Calculated properties

cerium-doped ZrO₂ in the polar Pca2_1 phase, Ce on 12.5% of cation sites, (001) film at -2% biaxial strain, one quasi-random Zr28Ce4O64 cell by r2SCAN+rVV10 => cell volume per cation 33.97 Å3, d_polar, anion average, referenced to fluorite sites 0.276 angstrom, σ∥ (mean in-plane stress, tensile positive) -9.1 GPa
polar orthorhombic Hf₀.₅Zr₀.₅O₂ whose cation sites are 12.5% Al and 6.25% Ce, with 3.12% of the O sites vacant to compensate, stress-free, one quasi-random Hf13Zr13Al4Ce2O62 cell, uniform polarization reversal with oxygen crossing the cation planes, through Pbcm by r2SCAN+rVV10 => transition-state cell volume normalized per cation site 32.20 Å3, calculated electronic band gap (at the transition state) 1.6 eV
La-substituted wurtzite Al₀.₇₅Sc₀.₂₅N (8.33% cation-site substitution), (0001) film at +1% biaxial strain, one quasi-random Al32Sc12La4N48 cell, lowest unconstrained path found for polarization reversal in 48 formula units by r2SCAN+rVV10 => transition-state cell volume normalized per cation site 24.30 Å3, ratio of lattice constants c/a at the transition state 1.527, calculated electronic band gap (at the transition state) 2.7 eV
antipolar orthorhombic (Pbca) Hf0.5Zr0.5O2 with Al on 6.25% of the cation sites, Ce on 3.12% of the cation sites and compensating vacancies on 1.56% of the O sites, stress-free, one quasi-random Zr15Hf14Al2CeO63 cell by r2SCAN+rVV10 => cell volume per cation 33.03 Å3
tetragonal P42/nmc Hf₀.₅Zr₀.₅O₂ with Sr substituting 3.12% of the cation sites and charge-compensating vacancies on 1.56% of the O sites, clamped to the polar phase's (111) plane at -1% biaxial strain, in its own lowest orientation, one quasi-random Zr16Hf15SrO63 cell by r2SCAN+rVV10 (remark: the tetragonal cell is distorted, and is tetragonal only on average) => cell volume per cation 33.59 Å3, σ∥ (mean in-plane stress, tensile positive) -0.8 GPa
Pca2₁ HfO₂ with 3.12% Mg on cation sites, compensated by vacancies on 1.56% of O sites, stress-free, one quasi-random Hf31MgO63 cell, uniform polarization reversal with oxygen crossing the cation planes, through Pbcm by r2SCAN+rVV10 => transition-state cell volume normalized per cation site 32.41 Å3, calculated electronic band gap (at the transition state) 3.9 eV
Pbcn-phase HfO₂ supercell with substitutional doping of 3.12 Ta per 100 cations and 1.56 N per 100 anions, stress-free, one quasi-random Hf31TaO63N cell by r2SCAN+rVV10 => cell volume per cation 36.37 Å3
HfO₂ (polar orthorhombic, No. 29) doped with Al and Ta on 6.25% and 6.25% of the cation sites respectively, (001) film at -2% biaxial strain, one quasi-random Hf28Al2Ta2O64 cell by r2SCAN+rVV10 => cell volume per cation 31.82 Å3, d_polar, anion average, referenced to fluorite sites 0.278 angstrom, σ∥ (mean in-plane stress, tensile positive) -9.8 GPa
Pca2₁ HfO₂ with 6.25% Nd on cation sites, compensated by vacancies on 1.56% of O sites, (111) film at +2% biaxial strain, one quasi-random Hf30Nd2O63 cell by r2SCAN+rVV10 => cell volume per cation 34.44 Å3, d_polar, anion average, referenced to fluorite sites 0.254 angstrom, σ∥ (mean in-plane stress, tensile positive) 6.4 GPa
Pca2₁ HfO₂ with 6.25% Gd on cation sites, compensated by vacancies on 1.56% of O sites, (001) film at +2% biaxial strain, one quasi-random Hf30Gd2O63 cell by r2SCAN+rVV10 => cell volume per cation 34.52 Å3, d_polar, anion average, referenced to fluorite sites 0.253 angstrom, σ∥ (mean in-plane stress, tensile positive) 8.2 GPa
wurtzite Al0.67Sc0.33N with Mg on 2.08% of the cation sites and Hf on 2.08% of the cation sites, stress-free, one quasi-random Al30Sc16HfMgN48 cell by r2SCAN+rVV10 => cell volume per cation 23.26 Å3, c/a lattice parameter ratio 1.522, average internal cell parameter u, in units of c 0.3968
GaN (wurtzite), (0001) film at -3% biaxial strain, lowest unconstrained path found for polarization reversal in 48 formula units by r2SCAN+rVV10 => transition-state cell volume normalized per cation site 22.12 Å3, ratio of lattice constants c/a at the transition state 1.746, calculated electronic band gap (at the transition state) 2.4 eV
La-substituted wurtzite AlN (8.33% cation-site substitution), (0001) film at -3% biaxial strain, one quasi-random Al44La4N48 cell, uniform polarization reversal through the layered hexagonal structure by r2SCAN+rVV10 => transition-state cell volume normalized per cation site 22.45 Å3, ratio of lattice constants c/a at the transition state 1.767, calculated electronic band gap (at the transition state) 2.6 eV
HfO₂, polar orthorhombic phase (Pca21), clamped to the polar phase's (111) plane at -2% biaxial strain, in its own lowest orientation by r2SCAN+rVV10 => cell volume per cation 32.32 Å3, σ∥ (mean in-plane stress, tensile positive) -9.1 GPa
polar orthorhombic (Pca21) HfO2 with Ti on 12.5% of the cation sites, (001) film at 0% biaxial strain, one quasi-random Hf28Ti4O64 cell by r2SCAN+rVV10 => cell volume per cation 32.54 Å3, d_polar, anion average, referenced to fluorite sites 0.279 angstrom, σ∥ (mean in-plane stress, tensile positive) 0.0 GPa
Pca2₁ ZrO₂ with 3.12% Be on cation sites, compensated by vacancies on 1.56% of O sites, stress-free, one quasi-random Zr31BeO63 cell, uniform polarization reversal through the tetragonal structure by r2SCAN+rVV10 => transition-state cell volume normalized per cation site 33.97 Å3, calculated electronic band gap (at the transition state) 4.4 eV